[optB86b-vdW] a bilayer of α-In2Se3 (fourfold side up) on α-In2Se3 (fourfold side down) in AbBcA AcBbA stacking, under a vertical pressure of 1 GPa, sites lettered from the bottom, anions in capitals (remark: not checked against measurements; a layer's own planes slip at some shifts, so it may keep its form only by symmetry; sensitive to the choice of valence shells): energy (enthalpy) relative to AbBcA BaCcB stacking = 185.67 meV per unit cell, interlayer distance between facing atomic planes = 3.588 Å